DFT results

Formula; Symmetry; Case; Theory; Remark; Result; expt.
Sr4Mg4Si3Ge; Pm; -; LDA; -; V/N 24.0 Å³ per atom; -
Al1 Eu1 Ge2 In1; P3m1; -; r²SCAN; -; "near-EF spin polarization 83.26 %; shear modulus (VRH average) 34.43 GPa; Hill-averaged Young's modulus 85.75 GPa; single-crystal elastic constant C11 113.0 GPa; single-crystal elastic constant C12 37.39 GPa; single-crystal elastic constant C13 31.14 GPa"; -
Gd2S3-type Y₂O₃; -; -; HSE06; -; calculated min. direct gap 4.292 eV; Y2O3 (cubic, Ia-3): band gap = 5.6 eV
ordered Zn₀.₅Cd₀.₅Te; Cm; -; HSE06; -; average distance between Zn and its 4 nearest neighbours 2.677 Å; -
LaCoAl5; P4/mmm; at 4.5 GPa; AM05; -; near-Fermi-level density of states (DOS, window half-width ≈ 0.2 eV) 0.267 states/eV per atom; -
ordered Zn₀.₂Cd₀.₈S₀.₄Se₀.₆; R3m; +2% (0001) biaxial strain; LDA; -; "strain energy 5.451 meV atom⁻¹; half-trace of the in-plane stress tensor (compression negative) 1.874 GPa"; -
ordered Ta₀.₇₅Nb₀.₂₅CoGe; P4̄3m; +1% uniaxial deformation along [110]; PBEsol; -; V/N 15.0 Å³ per atom; -
Al2 Ga3 N4 P1; R3m; -; HSE12; -; V/N 12.4 Å³ per atom; -
CdHg5Te6; P3m1; -1.6% uniaxial strain along [0001]; CHGNet 0.3.0 (machine-learned potential); without LO-TO splitting; highest Γ-point phonon frequency 115 1/cm; -
Pd6 Sn1 Ta1; P4/mmm; -; LDA; -; near-Fermi-level density of states (DOS, window half-width ≈ 0.2 eV) 0.481 states/eV per atom; -
Al3 Co1 Ni2; P4/mmm; -; r²SCAN; -; near-Fermi-level density of states (DOS, window half-width ≈ 0.2 eV) 0.437 states/eV per atom; -
spinel Zn₂SiO₄; -; -; PBEsol; without LO-TO splitting; highest Γ-point phonon frequency 802 1/cm; -
Ca1 Cu2 S4 Si1; I4̄2m; -; HSE06; -; V/N 20.0 Å³ per atom; -
Zr2NiZn; P4/mmm; -; AM05; -; E_f -0.30 eV atom⁻¹; -
In3 O6 Sc1; R3; in the YIn₃O₆ lattice; PBEsol; -; "lowest optical-branch frequency at the BZ center (negative for an imaginary mode) 120.2 1/cm; ⟨ε∞⟩ 5.100; n∞ (orientational average) 2.258; optical anisotropy Δn (ne − no) -0.074"; -
CdAl2GeSbAs3; Cm; -; HSE06; -; E_f -0.31 eV atom⁻¹; -